DFT results

According to r²SCAN, an O atom (bonded to 1 Ga and 3 Zn; to 1 Ga and 2 Zn without the defect; 3.81 Å from the defect) at an O vacancy holding one H (charge -1; as H on metal; the missing O was bonded to 2 Ga and 2 Zn; nearest metals Ga at 1.3 Å, Zn at 1.8 Å, Zn at 2.1 Å, Zn at 3.2 Å and Zn at 3.4 Å) in amorphous Ga-Zn mixed oxide with a molar Ga-to-Zn ratio of 1:1 (remark: such values missed their lab check; a learned potential made the glass; metals trap two of the electrons, and in HSE06 such forms are almost never as stable as charge +1) has an electric quadrupole coupling constant C_Q of the O-17 nucleus of 2.13 MHz and an electric field gradient asymmetry parameter of 0.62.